Simulation summary

HSE gives Mg on Ga's site next to interstitial Be in wurtzite GaN in P63mc (remark: shallow levels aren't counted) an equilibrium charge state over the whole gap of 1 e.